Calculated properties

Q: What does DFT (r2SCAN) give for a nickel substitutional on platinum (NiPt) in moncheite (platinum ditelluride) (1 of 9 replaced)?
A: The substitution energy E_sub is 0.68 eV.

Q: What does SevenNet-l3i5 (machine-learned potential) give for a boron substitutional on silicon (BSi) (site 2 of 2) in ZrNb₂Si₂C₅ (#156) (1 of 8 replaced)?
A: The substitution energy E_sub is 2.38 eV.

Q: What does DFT-PBEsol give for a vanadium substitutional on titanium (site 2 of 2) in gamma-trititanium pentaoxide (1 of 12 replaced)?
A: The substitution energy E_sub is 1.56 eV.

Task: estimate the DFT-PBEsol result for a palladium substitutional on copper (PdCu) in IrCu₂ (#164) (1 of 18 replaced).
Answer: substitution energy E_sub -0.10 eV

Task: estimate the hybrid DFT (HSE06) result for Pb substituting for As (site 1 of 2) in SrLaAs2O8 (I-4) (1 in 4) (remark: doubtful: it includes the strain energy of another functional's geometry).
Answer: substitution energy E_sub 5.95 eV

Q: What does rVV10 give for a tellurium substitutional on iodine (TeI) in PoSbI (#12) (1 of 12 replaced)?
A: The substitution energy E_sub is 1.48 eV.

Q: What does DFT (r2SCAN) give for Al substituting for Co in ZrTaCo4 (F-43m) (1 in 16)?
A: The substitution energy E_sub is -0.70 eV.

Q: What does hybrid DFT (HSE06) give for a scandium substitutional on zirconium (ScZr) (site 2 of 2) in Hf₄Zr₃N₈ (#12) (1 of 6 replaced) (remark: doubtful)?
A: The substitution energy E_sub is -0.45 eV.

Q: What does DFT-PBEsol give for a tungsten substitutional on gallium (WGa) in MAX-phase Ti₂GaC (1 of 8 replaced)?
A: The substitution energy E_sub is 2.97 eV.

Task: estimate the DFT-PBEsol result for a Re-for-Sn substitution in strontium orthostannate (Cmce) (1 in 4).
Answer: substitution energy E_sub 1.53 eV

Task: estimate the DFT-PBEsol result for a platinum substitutional on titanium (PtTi) in tetragonal lead(II) titanate (1 of 6 replaced).
Answer: substitution energy E_sub 8.24 eV

Task: estimate the SevenNet-0 (machine-learned potential) result for a sulfur substitutional on oxygen (SO) (site 2 of 2) in K₃YB₂O₆ (#58) (1 of 24 replaced).
Answer: substitution energy E_sub 3.16 eV

Task: estimate the DFT (r2SCAN) result for an antimony substitutional on bismuth (SbBi) in a sheet of Pd₅BiSe₂ (1 of 4 replaced).
Answer: substitution energy E_sub -0.58 eV

Q: What does DFT-PBEsol give for a gadolinium substitutional on yttrium (GdY) in AlB2-type yttrium disilicide (1 of 8 replaced)?
A: The substitution energy E_sub is -0.17 eV.

Q: What does DFT-PBEsol give for a rhodium substitutional on yttrium (RhY) in Y₂C₃N₆ (#2) (1 of 6 replaced)?
A: The substitution energy E_sub is 7.89 eV.

Task: estimate the DFT (LDA) result for Mn substituting for Cu (next to 8 Al and 4 Cu) in AgCu2Al4 (I4mm) (1 in 10) (remark: doubtful: it includes the strain energy of another functional's geometry).
Answer: substitution energy E_sub 0.30 eV

Q: What does hybrid DFT (HSE06) give for a gold substitutional on silver (AuAg) (next to 6 Ag and 6 Al) in NiAg₂Al₅ (#160) (1 of 8 replaced)?
A: The substitution energy E_sub is -0.53 eV.

Task: estimate the MACE-MPA-0+D3(BJ) (machine-learned potential) result for a rubidium substitutional on strontium (RbSr) (6-fold site) in strontium oxyorthosilicate (Sr₃SiO₅) (#130) (1 of 12 replaced).
Answer: substitution energy E_sub 3.38 eV

Q: What does DFT-PBEsol give for a zinc substitutional on aluminum (ZnAl) in CrAlF₆ (#163) (1 of 6 replaced)?
A: The substitution energy E_sub is 5.52 eV.

Task: estimate the PET-OMat-S (machine-learned potential) result for a silver substitutional on gold (AgAu) (3-fold site) in Sr₃Au₄Al₂ (#12) (1 of 12 replaced).
Answer: substitution energy E_sub 0.98 eV

Q: What does SCAN give for a sulfur substitutional on silicon (SSi) in dimagnesium silicide (Mg₂Si) (#225) (1 of 16 replaced) (remark: doubtful: it includes the strain energy of another functional's geometry)?
A: The substitution energy E_sub is -1.02 eV.

Q: What does HSE06+D3(BJ) give for an antimony substitutional on tellurium (SbTe) (site 1 of 3) in a sheet of Pt₄S₂Se₃Te₃ (1 of 6 replaced) (remark: doubtful: it includes the strain energy of another functional's geometry)?
A: The substitution energy E_sub is -0.05 eV.

Q: What does DFT (r2SCAN) give for a rhenium substitutional on titanium (ReTi) in NiAs-type titanium(II) selenide (1 of 18 replaced)?
A: The substitution energy E_sub is 3.72 eV.

Task: estimate the r2SCAN+rVV10 result for a cesium substitutional on rubidium (CsRb) in cubic rubidium hexaiodopalladate(IV) (1 of 8 replaced).
Answer: substitution energy E_sub -0.27 eV

Task: estimate the hybrid DFT (HSE06) result for Pt substituting for Pd (site 2 of 2) in Pd2NiAg3Sn2 (Pm) (1 in 8).
Answer: substitution energy E_sub 0.20 eV

Task: estimate the hybrid DFT (HSE06) result for a rhodium substitutional on iridium (RhIr) in Mg₄IrZn (#87) (1 of 10 replaced).
Answer: substitution energy E_sub -0.27 eV

Q: What does hybrid DFT (HSE06) give for a cadmium substitutional on gallium (CdGa) in Ca₃GaO (#221) (1 of 8 replaced) (remark: doubtful)?
A: The substitution energy E_sub is 0.81 eV.

Task: estimate the r2SCAN+D3(BJ)-ATM result for Se substituting for Sb in B5P2AsSb2 (C2) (1 in 8).
Answer: substitution energy E_sub 0.92 eV

Q: What does AM05 give for a lead substitutional on aluminum (PbAl) (site 1 of 2) in calcium monoaluminate (CaAl₂O₄) (#11) (1 of 8 replaced) (remark: doubtful: it includes the strain energy of another functional's geometry)?
A: The substitution energy E_sub is 7.68 eV.

Task: estimate the mBEEF result for a tin substitutional on indium (SnIn) (next to 2 As and 2 P) in In₂Ga₅P₆As (#1) (1 of 4 replaced) (remark: doubtful: it includes the strain energy of another functional's geometry).
Answer: substitution energy E_sub 1.47 eV

Task: estimate the MACE-MPA-0 (machine-learned potential) result for a phosphorus substitutional on tellurium (PTe) in Hf₆NiTe₂ (#157) (1 of 6 replaced).
Answer: substitution energy E_sub -1.19 eV

Task: estimate the GAM result for an antimony substitutional on silicon (SbSi) in ThSiSe (#139) (1 of 10 replaced) (remark: doubtful: it includes the strain energy of another functional's geometry).
Answer: substitution energy E_sub -0.57 eV